Simulation summary

1. trigonal Nb₄Sr₅O₁₅ in P-3m1, no. 164: r2SCAN+rVV10 theoretical density 5.51 g/cm^3, energy above the lowest-energy combination of other phases 15 meV per atom, cohesive energy per atom 6.58 eV/atom; vs expt.: Nb4Sr5O15 (phase not stated): density 5.49 g/cm³ (from XRD lattice parameters)
2. monoclinic NbAlCa₂O₆ in P2₁/c, no. 14: r2SCAN theoretical density 4.44 g/cm^3, energy above the lowest-energy combination of other phases -26 meV per atom, cohesive energy per atom 6.41 eV/atom
3. monoclinic ZrLa₂O₅ in C2/c, no. 15, ISPIN = 1: r2SCAN theoretical density 6.07 g/cm^3, cohesive energy per atom 7.19 eV/atom
4. Ti5Sn5O14 in P1: PBEsol theoretical density 5.36 g/cm^3, energy above the lowest-energy combination of other phases 155 meV per atom
5. orthorhombic Pt₁₆Y₁₅LaP₁₆ in Fmm2, no. 42: r2SCAN theoretical density 9.18 g/cm^3, energy above the lowest-energy combination of other phases 5 meV per atom, cohesive energy per atom 5.91 eV/atom, density of states at the Fermi level 0.39 per eV per atom
6. spinel Rh₂MnO₄: r2SCAN+U+rVV10 theoretical density 6.76 g/cm^3, energy above the lowest-energy combination of other phases 0 meV per atom
7. triclinic Zr₈CrPb₇O₂₄ in P1, no. 1: B3LYP theoretical density 7.22 g/cm^3, energy above the lowest-energy combination of other phases 82 meV per atom
8. monoclinic BaAs₂P in C2, no. 5: r2SCAN+rVV10 theoretical density 5.01 g/cm^3, energy above the lowest-energy combination of other phases 32 meV per atom, cohesive energy per atom 3.75 eV/atom, density of states at the Fermi level 0.04 per eV per atom
9. orthorhombic Bi₄BaO₉ in Cmc2₁, no. 36: r2SCAN theoretical density 8.37 g/cm^3, energy above the lowest-energy combination of other phases 49 meV per atom, cohesive energy per atom 4.00 eV/atom, density of states at the Fermi level 0.18 per eV per atom
10. orthorhombic SrB₂O₄ in Pbcn, no. 60: r2SCAN theoretical density 3.34 g/cm^3, cohesive energy per atom 6.56 eV/atom
11. trigonal ordered GeTe₀.₂₅Se₀.₇₅ in P3m1, no. 156: r2SCAN+rVV10 theoretical density 5.46 g/cm^3, energy above the lowest-energy combination of other phases 14 meV per atom, cohesive energy per atom 3.54 eV/atom, density of states at the Fermi level 0.04 per eV per atom
12. HfCuSi in Pnma: r2SCAN theoretical density 9.98 g/cm^3, energy above the lowest-energy combination of other phases -37 meV per atom, cohesive energy per atom 5.61 eV/atom, density of states at the Fermi level 0.39 per eV per atom
13. tetragonal CdBa₃O in I4/mcm, no. 140: r2SCAN+rVV10 theoretical density 5.48 g/cm^3, energy above the lowest-energy combination of other phases 1 meV per atom, cohesive energy per atom 3.45 eV/atom, density of states at the Fermi level 0.61 per eV per atom
14. hexagonal Ni₄Si₅ in P6₃/mmc, no. 194, ISPIN = 1: r2SCAN theoretical density 5.44 g/cm^3, cohesive energy per atom 5.02 eV/atom, density of states at the Fermi level 0.314 per eV per atom
15. monoclinic Ir₈Fe₃ in C2/m, no. 12: r2SCAN theoretical density 18.77 g/cm^3, energy above the lowest-energy combination of other phases 27 meV per atom, cohesive energy per atom 6.55 eV/atom, density of states at the Fermi level 0.68 per eV per atom
16. tetragonal AgCu₃ in P4/nmm, no. 129: r2SCAN theoretical density 9.59 g/cm^3, energy above the lowest-energy combination of other phases 55 meV per atom, cohesive energy per atom 3.58 eV/atom, density of states at the Fermi level 0.29 per eV per atom